formula; case; method; remark; result
a-In–Ga–Zn–O with cation ratio In:Ga:Zn = 1:4:1; Zn atom (bonded to 4 O at 1.91 to 2.01 Å), defect-free, melt-quenched sample 3; HSE06 on r2SCAN geometries; "such values missed their lab check; a learned potential made the glass"; quadrupole coupling C_Q of ⁶⁷Zn -16.8 MHz
amorphous InGaZnO4 (cooled at 270 K/ps); "Zn atom (with a share of the trapped electrons; neighbours O at 1.90, 1.96 and 2.00 Å; nearest metal Ga at 2.53 Å; 1.83 Å from the defect) at an O vacancy with one H 2.1 Å away (charge -1; as H on metal; the missing O was bonded to 1 Ga and 3 Zn; the metals nearest to the vacant site are Ga at 1.7 Å, Zn at 1.8 Å, Zn at 2.0 Å, Zn at 2.6 Å and Zn at 2.7 Å)"; DFT-r2SCAN; "such values missed their lab check; a learned potential made the glass; it may ionize in a larger cell; metals trap two of the electrons, and in HSE06 such forms are almost never as stable as charge +1; includes a lasting rearrangement of the glass"; "quadrupole coupling C_Q of ⁶⁷Zn 22.1 MHz; field-gradient asymmetry η 0.74"
a-In-Zn-O (cation ratio In:Zn = 1:2); "Zn atom (bonded to 4 O; to 5 O without the defect; 3.73 Å from the defect) at an O vacancy (charge 0; the missing O was bonded to 3 In and 2 Zn; nearest metals Zn at 1.6 Å, In at 1.9 Å, In at 2.4 Å, Zn at 2.4 Å and In at 2.7 Å)"; HSE06 on r2SCAN geometries; "such values missed their lab check; a learned potential made the glass; includes a lasting rearrangement of the glass"; quadrupole coupling C_Q of ⁶⁷Zn 15.7 MHz
a-In–Ga–Zn–O with cation ratio In:Ga:Zn = 2:1:2; Zn atom (bonded to 4 O at 1.91 to 2.03 Å), defect-free, melt-quenched sample 7; HSE06 on r2SCAN geometries; "such values missed their lab check; a learned potential made the glass"; quadrupole coupling C_Q of ⁶⁷Zn 28.4 MHz
a-Ga-Zn-O (cation ratio Ga:Zn = 1:2); "Zn atom (bonded to 4 O; 3.62 Å from the defect) at interstitial H (charge -1; as a hydroxyl; nearest metals Ga at 2.4 Å, Zn at 2.4 Å, Zn at 2.5 Å, Zn at 2.6 Å and Zn at 2.7 Å)"; DFT-r2SCAN; "such values missed their lab check; a learned potential made the glass; metals trap two of the electrons, and in HSE06 such forms are almost never as stable as charge +1; the sign means little, as η is near 1"; "quadrupole coupling C_Q of ⁶⁷Zn -12.5 MHz; field-gradient asymmetry η 0.96"
amorphous Ga-Zn oxide (Ga:Zn = 2:1); Zn atom (bonded to 4 O at 1.94 to 2.03 Å), defect-free, quenched sample 5; HSE06 on r2SCAN geometries; "such values missed their lab check; a learned potential made the glass"; quadrupole coupling C_Q of ⁶⁷Zn 11.2 MHz
a-In–Ga–Zn–O with cation ratio In:Ga:Zn = 1:3:6; "Zn atom (bonded to 5 O; 3.90 Å from the defect) at an O vacancy (charge 0; the missing O was bonded to 2 Ga and 1 Zn; nearest metals Ga at 1.0 Å, Ga at 2.0 Å, Zn at 2.4 Å, Zn at 3.1 Å and Zn at 3.6 Å)"; HSE06 on r2SCAN geometries; "such values missed their lab check; a learned potential made the glass"; quadrupole coupling C_Q of ⁶⁷Zn 9.7 MHz
a-In-Zn-O (cation ratio In:Zn = 1:5); Zn atom (bonded to 4 O at 1.85 to 2.04 Å), defect-free, melt-quenched sample 3; DFT-r2SCAN; "such values missed their lab check; a learned potential made the glass; the sign means little, as η is near 1"; "quadrupole coupling C_Q of ⁶⁷Zn -22.7 MHz; field-gradient asymmetry η 0.92"
a-In-Zn-O (cation ratio In:Zn = 5:1); Zn atom (bonded to 4 O at 1.85 to 2.00 Å), defect-free, melt-quenched sample 4; DFT-r2SCAN; "such values missed their lab check; a learned potential made the glass"; "quadrupole coupling C_Q of ⁶⁷Zn 24.3 MHz; field-gradient asymmetry η 0.77"
a-In-Zn-O (cation ratio In:Zn = 1:3); "Zn atom (bonded to 4 O; 3.64 Å from the defect) at an O vacancy (charge +2; the missing O was bonded to 2 In and 2 Zn; nearest metals Zn at 2.3 Å, Zn at 2.4 Å, In at 2.5 Å, In at 2.6 Å and Zn at 2.9 Å)"; HSE06 on r2SCAN geometries; "such values missed their lab check; a learned potential made the glass"; quadrupole coupling C_Q of ⁶⁷Zn 12.1 MHz
a-In–Ga–Zn–O with cation ratio In:Ga:Zn = 2:1:3; "Zn atom (bonded to 4 O; to 5 O without the defect; 2.74 Å from the defect) at interstitial H (charge -1; as a hydroxyl; nearest metals Ga at 2.3 Å, In at 2.7 Å, Zn at 2.7 Å, In at 2.9 Å and In at 3.0 Å)"; HSE06 on r2SCAN geometries; "such values missed their lab check; a learned potential made the glass; the structure isn't a minimum in HSE06; it may ionize in a larger cell; metals trap two of the electrons, and in HSE06 such forms are almost never as stable as charge +1"; quadrupole coupling C_Q of ⁶⁷Zn -8.4 MHz
a-In–Ga–Zn–O with cation ratio In:Ga:Zn = 5:1:3; Zn atom (bonded to 4 O at 1.96 to 2.08 Å), defect-free, melt-quenched sample 5; HSE06 on r2SCAN geometries; "such values missed their lab check; a learned potential made the glass"; quadrupole coupling C_Q of ⁶⁷Zn -9.1 MHz